Calculated properties

Compound  System  Functional  Remark  Ground-state Bader charge of Rh [e]  Final-state Bader charge of Rh, including the core-hole charge [e]
pristine rhodium (111) substrate  surface Rh atom (bonded to 9 Rh, and to O of the adsorbate; level with the adsorbate-free surface's top heavy atom) beside intact adsorbed dicobalt hexacarbonyl tert-butylacetylene, θ = 1.01 nm⁻²  r²SCAN on r²SCAN+rVV10 geometries  at best metastable, as a reacted form is lower  0.11  -0.03